amorphous SiO2 of ordinary density, built by bond switching, one CO molecule, at one cell's bottleneck, in a ring of 8 Si and 8 O atoms, centred 2.41 Å from the nearest atom of the undisturbed glass, closest contact C to O 2.49 Å; rev-vdW-DF2 on r2SCAN+rVV10 geometries (remark: not checked against measurements; the glass is a bond-switching model); permeation barrier (highest point on the lowest-barrier path through the glass, relative to the free gas) 0.76 eV; diffusion barrier (highest point on the lowest-barrier path through the glass, relative to the lowest-energy site) 0.99 eV